crystal	space group	functional	result
Y2IrAs (yttrium iridium arsenide)	Amm2	DFT-r2SCAN	N_4d(E_F) of Y in states/(eV·Y atom) 0.15; N_5d(E_F) of Ir in states/(eV·Ir atom) 0.33; N_4s(E_F) of As in states/(eV·As atom) 0.010; N_4p(E_F) of As in states/(eV·As atom) 0.21
intermetallic Ti2NbPd	P4/mmm	DFT-r2SCAN	N_3d(E_F) of Ti in states/(eV·Ti atom) 0.85; N_4d(E_F) of Nb in states/(eV·Nb atom) 0.78; N_4d(E_F) of Pd in states/(eV·Pd atom) 0.16
Rh3Te8	R-3	r2SCAN+rVV10	N_4d(E_F) of Rh in states/(eV·Rh atom) 0.41; N_5s(E_F) of Te in states/(eV·Te atom) 0.027; N_5p(E_F) of Te in states/(eV·Te atom) 0.22
YCuIn4	Cmcm	DFT-r2SCAN	N_4d(E_F) of Y in states/(eV·Y atom) 0.66; N_3d(E_F) of Cu in states/(eV·Cu atom) 0.082; N_5s(E_F) of In in states/(eV·In atom) 0.099; N_5p(E_F) of In in states/(eV·In atom) 0.22